compound  space group  case  method  remark  result
Ba₃Mg₄Au₄  Immm, #71  neutral vacant Ba site (14-fold site), 33-atom cell  DFT-PBEsol  -  density of states within about 0.4 eV of the Fermi level 0.517 states/eV per atom
BaPtSi₃  I4mm, #107  Pd-on-Pt substitution, 1 in 5  DFT-HSE06  -  density of states within about 0.4 eV of the Fermi level 0.283 states/eV per atom
Cu2InSn  Pmmn  (001) surface, 21.3 Å film  DFT (LDA)  doubtful: it includes the strain energy of another functional's geometry  surface energy 1.01 J/m²
Ti₃Pt  Pm3̄n, #223  -  DFT-HSE06  -  Poisson's ratio (Hill average) 0.380; longitudinal speed of sound in a polycrystal 5.153 km/s; transverse speed of sound in a polycrystal 2.271 km/s; elastic Debye temperature 304.7 K
MgVGe(100) surface  P4/nmm, #129  3.8 Å film  MACE-MPA-0 (machine-learned potential)  -  surface energy 1.28 J/m²
LaSc₃H₄I₈  Imm2, #44  -  rVV10  -  volume 25.7 Å³ per atom
RbVO₃(010) surface  Pbcm, #57  5.7 Å film  DFT-r2SCAN  -  mean distance to the nearest neighbour 1.935 Å; distance between the film's outermost nuclei 4.887 Å; shortest distance between two atoms 1.633 Å
ScCoGe  P-62m  (10-10) surface, 11.0 Å film  DFT-r2SCAN  -  density of states within about 0.2 eV of the Fermi level 0.765 states/eV per atom
Al₂Se₃  I4₁md, #109  neutral vacant Se site (2-fold site), 30-atom cell, Al-rich  PET-OMat-S (machine-learned potential)  -  formation energy 1.70 eV
K₂HgCl₄(001) surface  C2/m, #12  13.8 Å film  HSEsol  -  ionization energy 6.83 eV
Pd₂Si  P31m, #157  Al-on-Pd substitution (4-fold site), 1 in 18  r²SCAN+SOC  -  density of states within about 0.4 eV of the Fermi level 0.195 states/eV per atom
LiBaSb  P6₃/mmc, #194  Zn-on-Li substitution, 1 in 8  DFT-r2SCAN  -  substitution energy 1.38 eV
Pb₅S₂Se₃  Immm, #71  -  DFT-PBEsol  -  shear modulus (Hill average) 30.90 GPa; Young's modulus (Hill average) 78.32 GPa; Poisson's ratio (Hill average) 0.267; longitudinal speed of sound in a polycrystal 3.461 km/s; transverse speed of sound in a polycrystal 1.950 km/s
Ge7Si2C3  Cm  neutral Ge vacancy (site 1 of 7), 36-atom cell, from the pure elements  DFT-r2SCAN  -  formation energy 1.09 eV
LaCuGa  P31m, #157  -  N12  -  density of states within about 0.4 eV of the Fermi level 0.648 states/eV per atom
Ba₂Sr₄Bi₃O₂  I4/mmm, #139  -  MACE-MPA-0 (machine-learned potential)  -  formation energy -1.59 eV per atom
K₉Ba₉Sb₈Te  R3m, #160  close pair  DFT-r2SCAN  -  lattice constant a 15.65 Å; lattice constant c 31.32 Å; shortest distance between the two Te atoms 5.078 Å
CdSn₄Se₅(100) surface  I4/m, #87  9.3 Å film  DFT-HSE06  doubtful: the cells may differ in a second way, such as a distortion that only some of them made, so their differences needn't come from the stated change  computed smallest direct gap 1.536 eV
BaPdO3  P63mc  (11-20) surface, 11.3 Å film  DFT-HSE06  -  surface energy 0.62 J/m²
Cs₂Li₃I₅  C2/m, #12  -  r²SCAN+D3(BJ)-ATM  -  computed band gap 4.54 eV
Y3FeAl3Sn2  P-62m  (10-10) surface, 12.4 Å film  PET-OMat-S (machine-learned potential)  -  surface energy 0.90 J/m²
MoReS₃Se  Cm, #8  neutral vacant S site (site 3 of 6), 24-atom cell  r²SCAN+D3(BJ)  -  density of states within about 0.4 eV of the Fermi level 0.355 states/eV per atom
MgPb₄Se₅  C2/m, #12  neutral vacant Se site (site 3 of 3), 30-atom cell, from the pure elements  DFT (LDA)  doubtful: the cell isn't fully relaxed  formation energy 2.44 eV
PdAu₃(0001) surface  P6₃/mmc, #194  9.4 Å film  r²SCAN+SOC  doubtful  work function 5.25 eV